{"compound": "gallium zinc oxide (amorphous, 1 Ga per 2 Zn)", "system": "O atom (bonded to 2 Ga and 1 Zn; 2.75 Å from the defect) (the higher in coupling of 2 such) at an O vacancy (charge +2; the missing O was bonded to 1 Ga and 2 Zn; nearest metals Zn at 2.1 Å, Ga at 2.5 Å, Zn at 2.5 Å, Ga at 2.6 Å and Ga at 3.7 Å)", "method": "HSE06 on r²SCAN geometries", "remark": "such values missed their lab check; a learned potential made the glass", "quadrupole coupling C_Q of ¹⁷O [MHz]": 5.31}
{"compound": "amorphous In-Ga-Zn oxide (In:Ga:Zn = 2:1:2)", "system": "O atom (bonded to 1 Ga and 3 Zn at 1.80 to 2.06 Å), defect-free, quenched sample 1", "method": "r²SCAN with semicore states", "remark": "such values missed their lab check; a learned potential made the glass; the sign means little, as η is near 1", "quadrupole coupling C_Q of ¹⁷O [MHz]": 2.66}
{"compound": "amorphous InGaZnO4 (a-InGaZnO4)", "system": "O atom (bonded to 4 In; 3.35 Å from the defect) at interstitial H (charge -1; as H on metal; nearest metals Zn at 1.8 Å, In at 1.8 Å, In at 2.6 Å, In at 3.2 Å and Ga at 3.3 Å)", "method": "r²SCAN", "remark": "such values missed their lab check; a learned potential made the glass; usually not the lowest form at this charge; includes a lasting rearrangement of the glass; the sign means little, as η is near 1", "quadrupole coupling C_Q of ¹⁷O [MHz]": 1.56, "field-gradient asymmetry η": 0.94}
{"compound": "a-In–Ga–Zn–O with cation ratio In:Ga:Zn = 5:1:6", "system": "O atom (bonded to 1 In and 3 Zn at 1.88 to 2.19 Å), pristine structure from quench run 4", "method": "HSE06 on r²SCAN geometries", "remark": "such values missed their lab check; a learned potential made the glass", "quadrupole coupling C_Q of ¹⁷O [MHz]": -2.90}
{"compound": "amorphous In-Ga-Zn oxide (In:Ga:Zn = 10:1:1)", "system": "O atom (bonded to 4 In; 2.90 Å from the defect) at an O vacancy holding one H (charge +1; as H on metal; the missing O was bonded to 4 In; nearest metals In at 2.2 Å, In at 2.2 Å, In at 2.3 Å, In at 2.3 Å and In at 3.4 Å)", "method": "LAK on r²SCAN geometries", "remark": "such values missed their lab check; a learned potential made the glass", "quadrupole coupling C_Q of ¹⁷O [MHz]": 1.84}
{"compound": "indium gallium oxide (amorphous, 1 In per 1 Ga)", "system": "O atom (bonded to 1 In and 2 Ga; 2.71 Å from the defect) at an O vacancy holding one H (charge +1; as H on metal; the missing O was bonded to 1 In and 2 Ga; nearest metals Ga at 1.7 Å, In at 2.2 Å, Ga at 2.8 Å, In at 3.4 Å and Ga at 3.6 Å)", "method": "HSE06 on r²SCAN geometries", "remark": "such values missed their lab check; a learned potential made the glass; includes a lasting rearrangement of the glass", "quadrupole coupling C_Q of ¹⁷O [MHz]": 4.80}
{"compound": "amorphous In-Ga-Zn oxide (In:Ga:Zn = 1:3:2)", "system": "O atom (neighbours Ga at 1.81 Å (which has 4 O), Ga at 1.82 Å (4 O); 3.42 Å from the defect) at an O vacancy holding one H (charge -1; as H on metal; the missing O was bonded to 1 In, 1 Ga and 1 Zn; nearest metals Zn at 1.5 Å, Ga at 1.6 Å, In at 2.4 Å, Ga at 3.1 Å and Zn at 3.3 Å)", "method": "r²SCAN", "remark": "such values missed their lab check; a learned potential made the glass; the structure isn't a minimum in HSE06; metals trap two of the electrons, and in HSE06 such forms are almost never as stable as charge +1", "quadrupole coupling C_Q of ¹⁷O [MHz]": 4.86, "field-gradient asymmetry η": 0.82}
{"compound": "a-In–Ga–Zn–O with cation ratio In:Ga:Zn = 3:1:2", "system": "O atom (bonded to 2 In, 1 Ga and 1 Zn; 3.50 Å from the defect) at interstitial H (charge -1; as a hydroxyl; nearest metals Ga at 2.4 Å, In at 2.6 Å, Zn at 2.7 Å, In at 2.7 Å and In at 2.9 Å)", "method": "r²SCAN", "remark": "such values missed their lab check; a learned potential made the glass; metals trap two of the electrons, and in HSE06 such forms are almost never as stable as charge +1; includes a lasting rearrangement of the glass", "quadrupole coupling C_Q of ¹⁷O [MHz]": -1.90, "field-gradient asymmetry η": 0.81}
{"compound": "a-In–Ga–Zn–O with cation ratio In:Ga:Zn = 2:1:1", "system": "O atom (bonded to 2 In, 1 Ga and 1 Zn; 3.19 Å from the defect) at an O vacancy (charge +2; the missing O was bonded to 2 In and 2 Zn; nearest metals Zn at 2.2 Å, Zn at 2.4 Å, In at 2.5 Å, In at 2.7 Å and Ga at 2.9 Å)", "method": "HSE06 on r²SCAN geometries", "remark": "such values missed their lab check; a learned potential made the glass; includes a lasting rearrangement of the glass", "quadrupole coupling C_Q of ¹⁷O [MHz]": 4.11}
{"compound": "a-In–Ga–Zn–O with cation ratio In:Ga:Zn = 1:1:4", "system": "O atom (bonded to 4 Zn; 3.43 Å from the defect) at interstitial H (charge +1; as a hydroxyl; nearest metals Zn at 2.3 Å, Zn at 2.4 Å, Zn at 2.4 Å, In at 2.5 Å and Zn at 2.6 Å)", "method": "LAK on r²SCAN geometries", "remark": "such values missed their lab check; a learned potential made the glass; includes a lasting rearrangement of the glass", "quadrupole coupling C_Q of ¹⁷O [MHz]": 2.13}
{"compound": "a-In–Ga–Zn–O with cation ratio In:Ga:Zn = 1:1:2", "system": "O atom (neighbours Ga at 1.80 Å (which has 4 O), Ga at 2.06 Å (6 O), In at 2.11 Å (5 O); 3.51 Å from the defect) at an O vacancy (charge 0; the missing O was bonded to 1 In, 1 Ga and 2 Zn; nearest metals Zn at 1.6 Å, Zn at 1.7 Å, In at 2.1 Å, Ga at 2.9 Å and Ga at 3.7 Å)", "method": "r²SCAN", "remark": "such values missed their lab check; a learned potential made the glass; includes a lasting rearrangement of the glass", "quadrupole coupling C_Q of ¹⁷O [MHz]": 4.18, "field-gradient asymmetry η": 0.77}
{"compound": "indium gallium oxide (amorphous, 3 In per 1 Ga)", "system": "O atom (bonded to 4 In; 3.22 Å from the defect) at an O vacancy holding one H (charge -1; as H on metal; the missing O was bonded to 3 In and 1 Ga; nearest metals Ga at 1.6 Å, In at 2.3 Å, In at 2.6 Å, In at 3.0 Å and In at 3.6 Å)", "method": "HSE06 on r²SCAN geometries", "remark": "such values missed their lab check; a learned potential made the glass; it may ionize in a larger cell; metals trap two of the electrons, and in HSE06 such forms are almost never as stable as charge +1", "quadrupole coupling C_Q of ¹⁷O [MHz]": -2.46}
{"compound": "a-In–Ga–Zn–O with cation ratio In:Ga:Zn = 4:2:3", "system": "O atom (bonded to 2 In and 2 Zn; 3.38 Å from the defect) at interstitial H (charge -1; as H on metal; nearest metals Zn at 1.6 Å, In at 2.1 Å, In at 2.9 Å, In at 3.0 Å and In at 3.1 Å)", "method": "LAK on r²SCAN geometries", "remark": "such values missed their lab check; a learned potential made the glass; usually not the lowest form at this charge", "quadrupole coupling C_Q of ¹⁷O [MHz]": -1.64}
{"compound": "indium zinc oxide (amorphous, 1 In per 2 Zn)", "system": "O atom (bonded to 2 In and 2 Zn; 3.05 Å from the defect) at interstitial H (charge -1; as H on metal; nearest metals Zn at 1.6 Å, Zn at 1.8 Å, Zn at 2.3 Å, Zn at 3.1 Å and In at 3.3 Å)", "method": "HSE06 on r²SCAN geometries", "remark": "such values missed their lab check; a learned potential made the glass; usually not the lowest form at this charge; includes a lasting rearrangement of the glass", "quadrupole coupling C_Q of ¹⁷O [MHz]": 2.67}
{"compound": "amorphous In-Ga-Zn oxide (In:Ga:Zn = 3:2:1)", "system": "O atom (bonded to 1 In and 2 Ga; 3.03 Å from the defect) at an O vacancy holding one H (charge +1; as H on metal; the missing O was bonded to 3 In and 1 Ga; nearest metals Ga at 2.1 Å, In at 2.2 Å, In at 2.3 Å, In at 2.6 Å and Zn at 3.6 Å)", "method": "LAK on r²SCAN geometries", "remark": "such values missed their lab check; a learned potential made the glass", "quadrupole coupling C_Q of ¹⁷O [MHz]": 5.87}
{"compound": "indium zinc oxide (amorphous, 2 In per 1 Zn)", "system": "O atom (bonded to 3 In at 2.09 to 2.14 Å), pristine structure from quench run 1", "method": "HSE06 on r²SCAN geometries", "remark": "such values missed their lab check; a learned potential made the glass", "quadrupole coupling C_Q of ¹⁷O [MHz]": 4.32}